{"formula": "rhombohedral Sr2CuO2Cl", "sg": "R-3m, rhombohedral", "xc": "r2SCAN+D4", "theoretical width of the largest electronic gap close to E_F [eV]": 2.890, "theoretical electronic gap between occupied and empty levels [eV]": 2.890}
{"formula": "CoTeMoO6", "sg": "P21212", "case": "sheet, 2 layers", "xc": "PBEsol+DMFT", "remark": "not the ground state", "long-time d-shell moment in the paramagnet (maximum over sites) [Bohr magnetons]": 2.876, "largest instantaneous d-shell magnetic moment [Bohr magnetons]": 2.900}
{"formula": "tetragonal CdSn4Te5", "sg": "I4, tetragonal", "case": "(1 1 0) face, 13.9 Å film", "xc": "PBEsol", "IP [eV]": 4.3}
{"formula": "YIn2SnSe4", "sg": "P2/m", "xc": "PBEsol", "density of electronic states g(E) within roughly 0.4 eV on either side of the Fermi level [states/eV per atom]": 0.331}
{"formula": "tetragonal Cs2SnCl4Br2", "sg": "I4/mmm, tetragonal", "case": "neutral interstitial Cs, 36-atom cell", "xc": "r2SCAN+D3(BJ)", "remark": "doubtful: the moment doesn't fit the electron count, so bands are partly filled on this k-mesh", "total spin magnetic moment of the cell [Bohr magnetons]": 0.745, "largest atomic spin magnetic moment [Bohr magnetons]": 0.101}
{"formula": "orthorhombic Sr2ZnAsSb", "sg": "Cmc21, orthorhombic", "xc": "PET-OMat-S+D3(BJ) (machine-learned potential)", "G_H [GPa]": 26.22, "Hill Young's modulus E_H [GPa]": 63.58, "maximum phonon frequency at Γ (simulation cell) [cm⁻¹]": 219.5, "ν_VRH": 0.212, "aggregate compressional wave velocity V_P [km/s]": 3.794, "shear sound speed (polycrystalline) [km/s]": 2.293}
{"formula": "rhombohedral Ti2CGe", "sg": "R-3m, rhombohedral", "case": "neutral C-site vacancy, 28-atom cell, from the pure elements", "xc": "LDA", "remark": "doubtful: it includes the strain energy of another functional's geometry", "formation energy [eV]": 3.0}
{"formula": "cubic Mg2Pt6B", "sg": "Fm-3m, cubic", "xc": "r2SCAN", "density of electronic states g(E) within roughly 0.4 eV on either side of the Fermi level [states/eV per atom]": 0.465}
{"formula": "rhombohedral PtB", "sg": "R-3m, rhombohedral", "case": "Cl on the B site, 1 in 14", "xc": "r2SCAN", "a [Å]": 3.205, "c [Å]": 16.86, "mean dopant–neighbour distance over the 7 closest atoms [Å]": 2.637, "relative change in volume per atom [%]": 7.503}
{"formula": "tetragonal YCo9Si2", "sg": "I41/amd, tetragonal", "xc": "N12", "remark": "doubtful: it includes the strain energy of another functional's geometry", "enthalpy of formation [eV per atom]": -0.4}
{"formula": "tetragonal Nb2Te", "sg": "P4/nmm, tetragonal", "xc": "r2SCAN+D3(BJ)-ATM", "density of electronic states g(E) within roughly 0.4 eV on either side of the Fermi level [states/eV per atom]": 0.630}
{"formula": "In4Se3S", "sg": "P63mc", "case": "As substituting for S, 1 in 6", "xc": "rVV10", "ΔE_sub [eV]": 1.6}
{"formula": "CoV", "case": "(110) slab, about 10 Å thick, with Ru for the outermost Co", "xc": "HSE06", "remark": "doubtful", "work function [eV]": 4.8}
{"formula": "trigonal NbSnPtS6", "sg": "P3m1, trigonal", "xc": "OFR2", "density of electronic states g(E) within roughly 0.4 eV on either side of the Fermi level [states/eV per atom]": 0.226}
{"formula": "orthorhombic Nb6Zr2VCr3", "sg": "Cmmm, orthorhombic", "xc": "HSE06", "enthalpy of formation [eV per atom]": 0.4}
{"formula": "tetragonal RbCaCl3", "sg": "P4/mbm, tetragonal", "xc": "HSE12", "theoretical minimum direct band gap [eV]": 7.068}